At the HSE level, Ga on Hf's site next to a vacancy of O in HfZrO4 (space group Pc) (on the O site with 2 Hf + 1 Zr neighbours at a mean 2.11 Å, net spin 0 μB at charge -1 and 1 μB at charge -2) shows a configuration coordinate displacement ΔQ for the -1/-2 transition of 4.40 amu^½ Å and a largest atom displacement on changing charge state, -1/-2 of 0.44 Å.

According to r2SCAN-D4//ωB97X-D3(BJ), RhCl₂F + HF → RhClF₂ + HCl (gas-phase protonolysis) (remark: the same calculation in ωB97M-V missed its lab check on transition metals' reaction enthalpies) has a ΔH<sub>rxn</sub> at 298 K of 49.2 kJ/mol.

At the B2GP-PLYP-D3(BJ)//ωB97X-D3(BJ) level, the gas-phase dissociation CrCpF → CrF + Cp (remark: not checked against measurements) shows an energy required to break the bond at T = 0 K of 3.29 eV.

At the r2SCAN ΔSCF on r2SCAN+rVV10 geometries level, a C atom (bonded to 3 H and Al; one of 2 alike) of intact adsorbed AlMe3 on F-terminated m-HfO<sub>2</sub>(-111) (18.3 F nm⁻²) (coverage 0.76 per nm²) (remark: its lab check passed, but had no case like this; the surface is metastable, as it has a lower form; partly dissociated, with a bond stretched by over 18%; at best metastable, as a reacted form is lower; a bond of the surface opens) shows a C 1s core ionization energy (relative to the vacuum level of the surface with no adsorbate, calibrated using one experimental peak) of 289.66 eV.